First-principles data

Task: estimate the r2SCAN result for InBN₂ (P-4m2) (-0.75% biaxial strain in the (110) plane).
Answer: ΔE vs. the undeformed cell 1.458 meV per atom and average in-plane normal stress (+ tensile, − compressive) -2.867 GPa

Q: What does PBEsol give for Li₄AgCl₅ (R3m) (+2% uniaxial strain along [1-100])?
A: The ΔE vs. the undeformed cell is 0.458 meV per atom and the applied uniaxial stress (σ > 0 for tension) is 0.354 GPa.